Computed values

HfN (No. 194), substitutional S on the N site (S_N), -3% biaxial strain in the (0001) plane, 1/18 doping
functional: rev-vdW-DF2
DOS near EF (about ±0.4 eV): 0.300 states/eV per atom

HfZrSi₂O₈ (No. 82), neutral antisite Hf on the Si sublattice (Hf_Si) (site 1 of 2), periodic cell with 24 atoms
functional: GGA-PBE
mean radial displacement of the defect's first coordination shell (positive outward): 0.273 Å
maximum host-atom displacement: 0.278 Å